DFT results

Ti substituting for Al at the Σ3 (111)[1-10] symmetric tilt grain boundary in CsCl-type RhAl, substituting on the most compressed Al site, one solute atom per 0.61 nm² by r2SCAN (remark: not checked against measurements) -> segregation energy from a substitutional site in bulk RhAl (negative if bound) -0.18 eV